Q: What does r2SCAN give for Pt5In [P-62m]?
A: The E_f is -0.23 eV/atom.

Q: What does LDA give for Pd3In [Pm-3m] (-1.5% biaxial strain in the (111) plane) (remark: without LO-TO splitting)?
A: The ω_max(Γ) is 227 1/cm.

Q: What does PBEsol give for Na2LaTlI6 [R3] (at 2 GPa)?
A: The lowest Γ-point phonon frequency excluding acoustic modes (imaginary reported as negative) is 21.36 1/cm, the orientationally averaged electronic relative permittivity εr,∞ is 4.684, the n∞ (orientational average) is 2.164 and the Δn (ne − no) is -0.005.

Task: estimate the LDA result for LaPtSbO6 [P312].
Answer: mean atomic volume 13.4 Å3/atom

Task: estimate the PET-MAD-S 1.6 (machine-learned potential) result for TiSiC2 [P-4m2] (-1.5% uniaxial strain along [110]).
Answer: strain energy 1.006 meV atom⁻¹ and uniaxial stress σ (positive in tension) -1.866 GPa

Q: What does r2SCAN+D3(BJ) give for HfSn2S3Se3 [P3m1]?
A: The me* is 0.45 m_e.

Task: estimate the PET-OMat-S (machine-learned potential) result for pyrite-type ZnSe2 [Pa-3].
Answer: average lattice thermal conductivity at room temperature 1.215 W/mK and average lattice thermal conductivity of the isotopically pure crystal at room temperature 1.216 W/mK

Q: What does LDA give for HfMoS2Te2 [P-6m2]?
A: The theoretical bandgap energy is 0.00 eV.

Q: What does rMS-RPBEl give for Hg3Zn3Se4Te2 [Cm] (remark: doubtful: it includes the strain energy of another functional's geometry)?
A: The E_f is -0.32 eV/atom.

Q: What does v2-sregTM give for CuCrSe2 [R3m] (at 5 GPa)?
A: The magnetization M is 0.75 μB/atom.

Task: estimate the HSE06 result for DySc4 [I4/mmm].
Answer: theoretical bandgap energy 0.00 eV

Q: What does r2SCAN give for Mg4Pd6SbAs [C2/m]?
A: The average DOS within approximately ±0.4 eV of the Fermi level is 0.330 states/eV per atom, the maximum zone-centre vibrational frequency of the computational cell is 284.4 1/cm and the mixing enthalpy with respect to P-3m1 Mg2Pd3Sb and P-3m1 Mg2Pd3As is 0.814 meV atom⁻¹.

Task: estimate the PET-OMat-S (machine-learned potential) result for NiAgIn4 [P4/mmm] (at 3 GPa) (remark: without LO-TO splitting).
Answer: ω_max(Γ) 191 1/cm

Q: What does BEEF-vdW give for Hf2PbSiO8 [Cmm2] (on the lattice of Hf2SnSiO8)?
A: The theoretical minimum direct band gap is 1.424 eV.

Task: estimate the LAK result for Sc2ZrNbGe2 [P-4m2].
Answer: E_f -0.65 eV/atom

Task: estimate the BEEF-vdW result for K2AlF6 [P-3m1].
Answer: average DOS within approximately ±0.2 eV of the Fermi level 1.558 states/eV per atom

Task: estimate the MACE-MPA-0 (machine-learned potential) result for Cr3VCN [Imm2] (remark: without LO-TO splitting).
Answer: ω_max(Γ) 636 1/cm

Task: estimate the PBEsol result for MgPb4SSe4 [R3m] (remark: doubtful).
Answer: orientationally averaged electronic relative permittivity εr,∞ 8.002 and n∞ (orientational average) 2.829

Q: What does PBEsol give for Ca2Cu2SiGe [P-6m2]?
A: The average DOS within approximately ±0.2 eV of the Fermi level is 0.795 states/eV per atom.

Q: What does HSE06 give for ScCu2GaO4 [P-3m1] (at 12 GPa)?
A: The theoretical minimum direct band gap is 3.777 eV.

Task: estimate the PET-MAD-S 1.6 (machine-learned potential) result for ordered Sn0.125Si0.875 [R3m] (-1% biaxial strain in the (0001) plane).
Answer: strain energy 2.409 meV atom⁻¹ and average in-plane stress (tensile positive) -1.798 GPa

Q: What does rev-vdW-DF2 give for YTlSe2 [P6_3/mmc] (-1% biaxial strain in the (0001) plane)?
A: The theoretical minimum direct band gap is 2.214 eV.

Task: estimate the SevenNet-0 (machine-learned potential) result for NbCu2Al [P6_3/mmc].
Answer: G_VRH 37.08 GPa, polycrystalline Young's modulus (Hill) 103.0 GPa, elastic tensor component C11 205.0 GPa, elastic tensor component C12 149.8 GPa, elastic tensor component C13 113.4 GPa and elastic tensor component C33 220.2 GPa

Task: estimate the r2SCAN result for BaAsF [Cmcm].
Answer: mean atomic volume 24.0 Å3/atom

Q: What does DD-PBE0 give for FrAgCu2Se2 [C2/m] (+1% biaxial strain in the (010) plane)?
A: The theoretical minimum direct band gap is 3.131 eV.

Q: What does r2SCAN give for Ba2Sb2S5 [P2_1/c] (remark: without LO-TO splitting)?
A: The ω_max(Γ) is 362 1/cm.

Task: estimate the LDA result for HfSc3Ir2 [Fmm2] (remark: doubtful: it includes the strain energy of another functional's geometry).
Answer: E_f -0.74 eV/atom

Task: estimate the SG4 result for CsHTe [P2_1/m].
Answer: E_f -0.47 eV/atom

Q: What does LDA give for NaSrZnBi [F-43m] (remark: doubtful: the gap is so narrow that the bands may be inverted)?
A: The me* is 0.18 m_e.

Q: What does PBEsol give for Ag2Ga2Se3Te [C2]?
A: The lowest Γ-point phonon frequency excluding acoustic modes (imaginary reported as negative) is 24.38 1/cm.

Task: estimate the vdW-DF-cx result for PdNiSi2 [P4/mmm].
Answer: average DOS within approximately ±0.2 eV of the Fermi level 0.381 states/eV per atom and average electron speed at the Fermi level 6.285 10⁵ m/s

Task: estimate the r2SCAN result for Ga2AlBSb4 [P-42m].
Answer: elastic-constant Debye temperature TD 308.3 K